Calculations on a thin film exposing the (100) face of Bi₂In₈Au (thickness: approx. 8 Å, indexing: ordered cell, substitution: Ag for outermost In) with hybrid DFT (HSE06) yield a calculated E_gap of 0.00 eV.

Calculations on an isolated sheet of V₃Te₂ (I4/mmm) (1L nanosheet) with PBEsol+DMFT yield a calculated E_gap of 0.00 eV.

With r2SCAN+D3(BJ), we obtain for SnGe₃S₄Se₂Te₂ (Cm) a calculated E_gap of 0.00 eV.

With hybrid DFT (HSE06), we obtain for the (010) surface of KCN (Cc) (4.4 Å film) a calculated E_gap of 7.03 eV.

With DFT (r2SCAN), we obtain for VKF₂Cl₂ (P4/mmm) a calculated E_gap of 0.00 eV.

Calculations on Ga₃InP₃As (Pm) with HSE12 yield a calculated E_gap of 2.00 eV.

With hybrid DFT (HSE06), we obtain for the (010) surface of CoCu2Al4 (Cm) (5.5 Å film) a calculated E_gap of 0.00 eV.

Calculations on In2SbP (P-4m2) with r2SCAN+D3(BJ) (remark: doubtful: the gap is so narrow that the bands may be crossed or inverted) yield a calculated E_gap of 0.06 eV.